{"compound": "Ti5Mo3", "space_group": "Pmm2, #25", "method": "r2SCAN+rVV10", "density [g/cm³]": 6.75, "energy above competing phases [meV/atom]": 59, "cohesive energy [eV/atom]": 5.36, "states at Fermi level [per eV per atom]": 1.41}
{"compound": "scheelite-type HoAsO4", "method": "BSE on r2SCAN", "linear dichroism of the O K edge [Mb]": 1.18, "depth of the O K edge's first peak under the conduction band by the Bethe-Salpeter equation [eV]": 2.2}
{"compound": "YPb3", "space_group": "Pm-3m, #221", "system": "(221) face", "method": "r2SCAN meta-GGA", "work function [eV]": 3.7}
{"compound": "Zr5Sb3O", "space_group": "P6_3/mcm, #193", "method": "the Boltzmann equation for a metal (on r2SCAN's electron-phonon coupling, with PBEsol's spin-orbit correction)", "mean free path of electrons at 300 K in r2SCAN, with any correction for spin-orbit coupling [nm]": 3.0, "phonon-limited resistivity at 300 K [μΩ cm]": 116.39, "resistivity at 300 K of a square wire 8 nm wide in r2SCAN, with any correction for spin-orbit coupling [μΩ cm]": 71.3, "Drude lifetime of the electrons at 300 K in r2SCAN, with any correction for spin-orbit coupling [fs]": 8.3, "ratio of the highest to the lowest resistivity by direction in r2SCAN, with any correction for spin-orbit coupling": 3.39, "phonon-limited resistivity at 300 K along the best direction in r2SCAN, with any correction for spin-orbit coupling [μΩ cm]": 61.69}
{"compound": "MgCd2S3", "space_group": "Cmc2_1, #36", "method": "r2SCAN+rVV10", "lattice thermal conductivity along a at 300 K by the Boltzmann equation in r2SCAN [W/(m K)]": 5.42, "lattice thermal conductivity along b at 300 K by the Boltzmann equation in r2SCAN [W/(m K)]": 6.03, "lattice thermal conductivity along c at 300 K by the Boltzmann equation in r2SCAN [W/(m K)]": 6.94, "free path beyond which half of the heat is carried at 300 K by the Boltzmann equation in r2SCAN [nm]": 146.2, "mean lattice thermal conductivity with one isotope of each element at 300 K by the Boltzmann equation in r2SCAN [W/(m K)]": 6.27, "share of the heat-carrying phonons' scattering that is by four-phonon collisions at 300 K by the Boltzmann equation in r2SCAN [%]": 19.6}
{"compound": "Sc2WC2", "space_group": "C2/c, #15", "method": "r2SCAN meta-GGA", "shear modulus [GPa]": 113, "Young's modulus [GPa]": 275}
{"compound": "SrGe4O9", "space_group": "C2", "method": "r2SCAN meta-GGA", "calculated least direct gap [eV]": 3.85}
{"compound": "La3In5O12", "space_group": "Ia-3d", "system": "(100) surface", "method": "r2SCAN meta-GGA", "remark": "may be polar", "surface energy [J/m2]": 1.3}
{"compound": "Ta2Re", "space_group": "I4/mmm, #139", "method": "Ziman's formula (on r2SCAN's electron-phonon coupling, with PBEsol's spin-orbit correction)", "rise of the phonon-limited resistivity with temperature at 300 K in r2SCAN, with any correction for spin-orbit coupling [% per K]": 0.364}
{"compound": "Li3LuP2", "space_group": "P-3m1, #164", "method": "r2SCAN meta-GGA", "formation energy [eV/atom]": -1.1}
{"compound": "Na2Ti3O7", "space_group": "P2_1/m, #11", "method": "r2SCAN meta-GGA", "shear modulus [GPa]": 46, "Young's modulus [GPa]": 121}
{"compound": "InSb2Te4", "space_group": "R-3m, #166", "method": "r2SCAN, from the Fermi surface", "mean plasma frequency [eV]": 3.58}
{"compound": "perovskite SrBiO3", "system": "wavelength: 580, thickness: 500, diameter: 5, bias: 0, gap: HSE06, bands: semilocal, electron mobility: 30, hole mobility: 30", "method": "a device simulation on DFT inputs", "remark": "with an input set by hand", "mobility of electrons in the photodiode [cm²/(V s)]": 30.0, "mobility of holes in the photodiode [cm²/(V s)]": 30.0}
{"compound": "ordered Mg0.25Zn0.75O", "space_group": "Cm, #8", "method": "HSE06 with independent particles", "Abbe number on HSE06's bands": 19.9, "electronic permittivity by independent particles on HSE06's bands": 3.23, "absorption coefficient at 248 nm on HSE06's bands [per μm]": 11.65}
{"compound": "Nb3Se2", "space_group": "I4/mmm, #139", "method": "vdW-DF3-opt2", "net magnetic moment [μB/atom]": 0.0}
{"compound": "CaHfIr", "space_group": "P4/nmm, #129", "method": "r2SCAN meta-GGA", "net magnetic moment [μB/atom]": 0.0}
{"compound": "CaNiIn3", "space_group": "Pnma, #62", "system": "(102) face, spin polarisation off", "method": "r2SCAN meta-GGA", "work function [eV]": 3.7}
{"compound": "rock-salt SnAs", "space_group": "Fm-3m", "method": "isotropic Eliashberg theory in r2SCAN", "superconducting temperature by isotropic Eliashberg theory in r2SCAN [K]": 1.6, "measured": "superconducting temperature 3.65 K"}
{"compound": "Fe2Mo3O12", "space_group": "Pbcn, #60", "method": "r2SCAN+U", "volume [Å³/atom]": 17}
{"compound": "Zr3C2N", "space_group": "P-3m1", "method": "r2SCAN meta-GGA", "density [g/cm³]": 6.76, "energy above competing phases [meV/atom]": 2, "cohesive energy [eV/atom]": 7.55, "states at Fermi level [per eV per atom]": 0.17}
{"compound": "La2FeAlO6", "space_group": "P2_1/c, #14", "system": "temperature: 300", "method": "Boltzmann equation in r2SCAN+U", "mean width of the phonons, as a share of their frequency, in r2SCAN+U at 300 K [%]": 2.8, "share of the lattice thermal conductivity that is tunnelling between modes at 300 K by the Boltzmann equation in r2SCAN+U [%]": 14.39}
{"compound": "CaCo2Ge2", "space_group": "I4/mmm, #139", "system": "(001) face", "method": "r2SCAN meta-GGA", "work function [eV]": 2.0}
{"compound": "Sn3WO6", "space_group": "C2/c, #15", "system": "gap: HSE06, wavelength: 405, thickness: 500", "method": "an independent-particle absorption spectrum with spin-orbit coupling (r2SCAN, with HSE06's shift)", "calculated height of the onset of absorption above the band gap with spin-orbit coupling [eV]": 0.09, "refractive index at 405 nm with spin-orbit coupling": 2.99, "birefringence at 405 nm with spin-orbit coupling": 0.394}
{"compound": "Y3ZrO", "space_group": "P4/mmm, #123", "method": "r2SCAN+rVV10", "volume [Å³/atom]": 23}